First-principles data

- adsorbed TiF₄ on the silicon-terminated (111) surface of C54-phase TiSi₂ already bearing 5.9 iodine adatoms per square nanometer, surface cell area 1.36 nm²: optB88-vdW//rev-vdW-DF2 (remark: the same calculation in rev-vdW-DF2 missed its lab check on clean surfaces; the layer has a lower arrangement that the search missed) adsorption energy (negative if bound) -0.41 eV, change in adsorption energy from the clean surface (positive if weaker) -0.10 eV